First-principles data

Al4 Cu1 Rh3 (No. 47) / PBEsol / electronic DOS in a window of about ±0.2 eV centered on the Fermi energy: 0.385 states/eV per atom / G_H: 60.23 GPa / polycrystalline Young's modulus (Hill): 163.4 GPa / Poisson's ratio (Hill): 0.356 / polycrystalline longitudinal elastic wave velocity v_l: 5.958 km s⁻¹ / aggregate shear-wave velocity V_S: 2.815 km s⁻¹